Simulation summary

compound & space group & case & expt. & theory & remark & result \\
\hline
Ni2MnFe & P4/mmm & (110) surface, 5.6 Å film & - & PBE & - & work function 4.42 eV \\
MgCdPb2O4 & I4mm & - & - & r2SCAN & - & mean electron mass 0.38 electron masses \\
trigonal C$_2$PtRb$_2$ & P$\bar{3}$m1, No. 164 & (11$\bar{2}$0) surface plane, 5.5 Å film & - & HSE06@PBE & - & calculated band gap 1.22 eV \\
rhombohedral AlAsGaSb & R3m, No. 160 & - & - & PET-OMAD-S (machine-learned potential) & - & shear modulus (Hill average) 30.38 GPa; Young's modulus (Hill average) 76.83 GPa; elastic constant C11 97.30 GPa; elastic constant C12 31.48 GPa; elastic constant C13 30.53 GPa; elastic constant C33 109.8 GPa \\
monoclinic HZO & P2$_1$/m, No. 11 & (0 1 0) surface plane, 7.1 Å film & - & PET-MAD-S 1.6 (machine-learned potential) & - & surface energy 1.23 J/m² \\
rhombohedral bismuth telluride & R$\bar{3}$m, No. 166 & - & electron mass = 0.58 m_e (tetradymite, density-of-states) & PBE+D3(BJ) & doubtful: the gap is so narrow that the bands may be inverted & mean electron mass 0.08 electron masses \\
tetragonal Cl$_3$HRb$_4$ & P4/mmm, No. 123 & (1 1 0) surface plane, 12.9 Å film & - & PBE+D3(BJ) & - & ionization potential 3.96 eV \\
InGa2Al2As5 & Cm & (010) surface, 8.2 Å film & - & PBE0@PBE & - & calculated band gap 2.47 eV \\
triclinic titanium tribromide & P$\bar{1}$, No. 2 & ultrathin sheet, 2 layers & - & PBE+D3(BJ) & doubtful & density of states within about 0.2 eV of the Fermi level 0.454 states/eV per atom; spin polarisation near the Fermi level 99.94 % \\
orthorhombic SSeSn & Imma, No. 74 & (1 1 0) surface plane, 5.3 Å film & - & PET-OMAD-S (machine-learned potential) & - & surface energy 0.32 J/m² \\
monoclinic PtZnZr$_4$ & C2/m, No. 12 & (1 0 0) surface plane, 21.7 Å film & - & PBEsol & - & work function 4.13 eV \\
monoclinic GeO$_4$Si & P2$_1$, No. 4 & - & - & PW91 & doubtful: it includes the strain energy of another functional's geometry & energy of formation -2.02 eV per atom \\
YVAs4 & Pmn21 & (100) surface, 3.5 Å film & - & LDA & - & surface energy 1.04 J/m² \\
CsCl-type MnV & - & (1 1 0) surface plane, 6.1 Å film & - & LDA & doubtful & density of states within about 0.2 eV of the Fermi level 1.156 states/eV per atom \\
monoclinic AlGaO$_6$Sc$_2$ & Cm, No. 8 & - & - & PBE & doubtful: it includes the strain energy of another functional's geometry & energy of mixing from ScAlO3 and ScGaO3 in the C2/m structure 8.494 meV/atom \\
cubic CoRu$_2$Sn & Fm$\bar{3}$m, No. 225 & (1 1 0) surface plane, 4.3 Å film & - & r2SCAN & - & net moment 1.22 μB per atom \\